Computed values

| compound | symmetry | case | theory | theoretical band gap [eV] |
|---|---|---|---|---|
| WMo2Ge6 | Immm | - | HSE06 hybrid DFT | 0.0 |
| zirconium platinum germanide ZrPt7Ge2 | I4/mmm | (100)-oriented surface, 8.0 Å thick layer | HSE06 hybrid DFT | 0.0 |
| Ga4PAs2Sb | P-4m2 | - | evGW@r²SCAN | 1.4 |
| In-Sn compound InSn2 | - | (001) thin film, approx. thickness 7 Å, Sb instead of the outermost Sn | sX-LDA | 0.0 |
| Pt-Zn compound Pt3Zn2 | R-3m | (10-11)-oriented surface, 4.8 Å thick layer | DFT-LDA | 0.0 |
| Ti5In4 | - | (110) film, about 7 Å thick, with Pb for the outermost In | HSE06 hybrid DFT | 0.0 |
| magnesium aluminum niobium carbide MgAl2Nb6C3 | Cm | - | DFT-LDA | 0.0 |
| Ga4Al2PAs5 | R3 | - | HSE12s | 1.7 |
| Na2ScSbS4 | P2/m | - | DD-r²SCANH | 2.3 |
| Sc5SiSe5 | C2/m | - | OFR2 | 0.0 |
| Co-Au-In compound CoAuIn | Imma | - | r2SCAN meta-GGA | 0.0 |
| samarium cobalt antimonide SmCoSb2 | P4/nmm | - | HSE06 hybrid DFT | 0.0 |